compound  space group  theory  result
NaAgCu$_{2}$F$_{8}$  I-4, #82  r2SCAN+U  avg. Bader vol. (Na) 8.8 Å^3; avg. Bader vol. (Ag) 15.4 Å^3; avg. Bader vol. (Cu) 9.8 Å^3; avg. Bader vol. (F) 13.0 Å^3
CuSc6S5  C2/m  DFT (r2SCAN)  avg. Bader vol. (Cu) 25.4 Å^3; avg. Bader vol. (Sc) 10.9 Å^3; avg. Bader vol. (S) 24.7 Å^3
Cs$_{2}$CaRuH$_{6}$  P-3m1, #164  DFT (r2SCAN)  avg. Bader vol. (Cs) 41.4 Å^3; avg. Bader vol. (Ca) 16.1 Å^3; avg. Bader vol. (Ru) 18.4 Å^3; avg. Bader vol. (H) 13.2 Å^3
NaCa$_{2}$PuBr$_{8}$  P2/m, #10  r2SCAN+U  avg. Bader vol. (Na) 9.8 Å^3; avg. Bader vol. (Ca) 14.1 Å^3; avg. Bader vol. (Pu) 21.7 Å^3; avg. Bader vol. (Br) 42.2 Å^3
Ca$_{3}$SeS$_{2}$  P-3m1, #164  DFT (r2SCAN)  avg. Bader vol. (Ca) 13.5 Å^3; avg. Bader vol. (Se) 36.8 Å^3; avg. Bader vol. (S) 33.6 Å^3
Y$_{4}$Ni$_{4}$In  C2/m, #12  DFT (r2SCAN)  avg. Bader vol. (Y) 16.9 Å^3; avg. Bader vol. (Ni) 21.9 Å^3; avg. Bader vol. (In) 25.9 Å^3
MnTi$_{4}$Te$_{8}$  C2/m, #12  r2SCAN+rVV10  avg. Bader vol. (Mn) 12.9 Å^3; avg. Bader vol. (Ti) 11.2 Å^3; avg. Bader vol. (Te) 35.1 Å^3
La2RhAu3Al4  P-4m2  DFT (r2SCAN)  avg. Bader vol. (La) 21.9 Å^3; avg. Bader vol. (Rh) 25.9 Å^3; avg. Bader vol. (Au) 32.5 Å^3; avg. Bader vol. (Al) 8.9 Å^3
PdPt$_{2}$Ga$_{6}$  P-3m1, #164  DFT (r2SCAN)  avg. Bader vol. (Pd) 20.6 Å^3; avg. Bader vol. (Pt) 23.8 Å^3; avg. Bader vol. (Ga) 14.7 Å^3
IrGa3  Cmcm  DFT (r2SCAN)  avg. Bader vol. (Ir) 21.2 Å^3; avg. Bader vol. (Ga) 14.3 Å^3
CdMn2Br6  C2/m  r2SCAN+U+rVV10  avg. Bader vol. (Cd) 16.6 Å^3; avg. Bader vol. (Mn) 12.2 Å^3; avg. Bader vol. (Br) 34.4 Å^3
Sr$_{8}$P$_{5}$Br  I-4, #82  r2SCAN+rVV10  avg. Bader vol. (Sr) 20.2 Å^3; avg. Bader vol. (P) 40.2 Å^3; avg. Bader vol. (Br) 36.7 Å^3
K6FeF12  R-3  r2SCAN+U  avg. Bader vol. (K) 19.4 Å^3; avg. Bader vol. (Fe) 7.3 Å^3; avg. Bader vol. (F) 16.8 Å^3
SiAs$_{4}$Se$_{8}$  F-43m, #216  r2SCAN+rVV10  avg. Bader vol. (Si) 9.2 Å^3; avg. Bader vol. (As) 17.7 Å^3; avg. Bader vol. (Se) 30.6 Å^3
C$_{11}$H$_{18}$EuI$_{2}$N$_{4}$O$_{3}$  P-1, #2  r2SCAN+rVV10  avg. Bader vol. (N) 14.1 Å^3; avg. Bader vol. (H) 5.9 Å^3; avg. Bader vol. (Eu) 17.7 Å^3; avg. Bader vol. (C) 9.5 Å^3; avg. Bader vol. (O) 14.8 Å^3; avg. Bader vol. (I) 54.1 Å^3
YCu$_{2}$GaSi  I4mm, #107  DFT (r2SCAN)  avg. Bader vol. (Y) 15.4 Å^3; avg. Bader vol. (Cu) 14.9 Å^3; avg. Bader vol. (Ga) 17.7 Å^3; avg. Bader vol. (Si) 18.1 Å^3